Simulation summary

AgBi2CuO2S2 (space group P-4m2, No. 115) was studied in r2SCAN + SOC, where its VB spin splitting equals 9 meV and its energy separation of the spin-split conduction bands equals 0.00 meV.
Within r2SCAN + SOC, Li4NbO6Rh (space group C2, No. 5) is found to have a VB spin splitting of 4 meV, a linear-in-k valence-band spin-splitting parameter of 0.08 eV Å and an energy separation of the spin-split conduction bands of 33 meV.
Na4P4O12·4H2O (space group P-1) was studied in r2SCAN + SOC, where its VB spin splitting equals 0.00 meV, its linear-in-k valence-band spin-splitting parameter equals 0.00 eV Å, its energy separation of the spin-split conduction bands equals 0.00 meV and its spin-splitting strength α in the conduction band equals 0.00 eV Å.
B3H3O14Zn8 (space group R32, No. 155) was studied in r2SCAN + SOC, where its VB spin splitting equals 3 meV and its energy separation of the spin-split conduction bands equals 0.00 meV.
Within r2SCAN + SOC, ordered Mg0.2Cd0.8O (space group I4/mmm, No. 139) is found to have a VB spin splitting of 0.00 meV, a linear-in-k valence-band spin-splitting parameter of 0.00 eV Å, an energy separation of the spin-split conduction bands of 0.00 meV and a spin-splitting strength α in the conduction band of 0.00 eV Å.
Within r2SCAN + SOC, Br6CeNa2 (space group R-3, No. 148) is found to have a VB spin splitting of 0.00 meV, a linear-in-k valence-band spin-splitting parameter of 0.00 eV Å, an energy separation of the spin-split conduction bands of 0.00 meV and a spin-splitting strength α in the conduction band of 0.00 eV Å.
Within r2SCAN + SOC, AlAs2Na3 (space group Ibam, No. 72) is found to have a VB spin splitting of 0.00 meV, a linear-in-k valence-band spin-splitting parameter of 0.00 eV Å, an energy separation of the spin-split conduction bands of 0.00 meV and a spin-splitting strength α in the conduction band of 0.00 eV Å.
Within r2SCAN + SOC, Na3YI6 (space group C2) is found to have a VB spin splitting of 0.00 meV and an energy separation of the spin-split conduction bands of 0.00 meV.
BrCl3Na (space group P1, No. 1) was studied in r2SCAN + SOC, where its VB spin splitting equals 18 meV, its energy separation of the spin-split conduction bands equals 13 meV and its spin-splitting strength α in the conduction band equals 0.08 eV Å.
O3SiSn (space group P2/c, No. 13) was studied in r2SCAN + SOC, where its VB spin splitting equals 0.00 meV, its linear-in-k valence-band spin-splitting parameter equals 0.00 eV Å, its energy separation of the spin-split conduction bands equals 0.00 meV and its spin-splitting strength α in the conduction band equals 0.00 eV Å.
Within r2SCAN + SOC, Cu2Li2N2Sr (space group I41/amd, No. 141) is found to have a VB spin splitting of 0.00 meV, a linear-in-k valence-band spin-splitting parameter of 0.00 eV Å, an energy separation of the spin-split conduction bands of 0.00 meV and a spin-splitting strength α in the conduction band of 0.00 eV Å.
Within r2SCAN + SOC, BaO8Si2U (space group Cmcm, No. 63) is found to have a VB spin splitting of 0.00 meV, a linear-in-k valence-band spin-splitting parameter of 0.00 eV Å, an energy separation of the spin-split conduction bands of 0.00 meV and a spin-splitting strength α in the conduction band of 0.00 eV Å.
Mo6S8Zr (space group R-3, No. 148) was studied in r2SCAN + SOC, where its VB spin splitting equals 0.00 meV, its linear-in-k valence-band spin-splitting parameter equals 0.00 eV Å, its energy separation of the spin-split conduction bands equals 0.00 meV and its spin-splitting strength α in the conduction band equals 0.00 eV Å.
AuSe3SrY (space group P21/m, No. 11) was studied in r2SCAN + SOC, where its VB spin splitting equals 0.00 meV, its linear-in-k valence-band spin-splitting parameter equals 0.00 eV Å, its energy separation of the spin-split conduction bands equals 0.00 meV and its spin-splitting strength α in the conduction band equals 0.00 eV Å.
AlGa2N3 (space group Imm2, No. 44) was studied in r2SCAN + SOC, where its VB spin splitting equals 0.00 meV and its energy separation of the spin-split conduction bands equals 0.00 meV.
Within r2SCAN + SOC, FrH4Rh (space group C2/c, No. 15) is found to have a VB spin splitting of 0.00 meV, a linear-in-k valence-band spin-splitting parameter of 0.00 eV Å, an energy separation of the spin-split conduction bands of 0.00 meV and a spin-splitting strength α in the conduction band of 0.00 eV Å.
CdC7H2O6·3H2O (space group P1, No. 1) was studied in r2SCAN + SOC, where its VB spin splitting equals 0.00 meV and its energy separation of the spin-split conduction bands equals 0.00 meV.
Br2Cl6I3Sb (space group P-1, No. 2) was studied in r2SCAN + SOC, where its VB spin splitting equals 0.00 meV, its linear-in-k valence-band spin-splitting parameter equals 0.00 eV Å, its energy separation of the spin-split conduction bands equals 0.00 meV and its spin-splitting strength α in the conduction band equals 0.00 eV Å.
Bi2O7TaY (space group Imma, No. 74) was studied in r2SCAN + SOC, where its VB spin splitting equals 0.00 meV, its linear-in-k valence-band spin-splitting parameter equals 0.00 eV Å, its energy separation of the spin-split conduction bands equals 0.00 meV and its spin-splitting strength α in the conduction band equals 0.00 eV Å.
Cs5Br4Cl (space group I4/mmm) was studied in r2SCAN + SOC, where its VB spin splitting equals 0.00 meV, its linear-in-k valence-band spin-splitting parameter equals 0.00 eV Å, its energy separation of the spin-split conduction bands equals 0.00 meV and its spin-splitting strength α in the conduction band equals 0.00 eV Å.
C22H14Cl2F4N6O2Zn (space group C2, No. 5) was studied in r2SCAN + SOC, where its VB spin splitting equals 1 meV and its energy separation of the spin-split conduction bands equals 0.00 meV.
F12LiRh3Tl2 (space group R-3m, No. 166) was studied in r2SCAN + SOC, where its VB spin splitting equals 0.00 meV, its linear-in-k valence-band spin-splitting parameter equals 0.00 eV Å, its energy separation of the spin-split conduction bands equals 0.00 meV and its spin-splitting strength α in the conduction band equals 0.00 eV Å.
Within r2SCAN + SOC, FNbO2 (space group Amm2, No. 38) is found to have a VB spin splitting of 1 meV, an energy separation of the spin-split conduction bands of 0.00 meV and a spin-splitting strength α in the conduction band of 0.18 eV Å.
Within r2SCAN + SOC, Na2BaCaBr6 (space group R3) is found to have a VB spin splitting of 0.00 meV and an energy separation of the spin-split conduction bands of 0.00 meV.